DFT results

IrRbSe2 in R-3m was studied in DFT-r2SCAN, where its mean electron mass equals 0.32 m_e.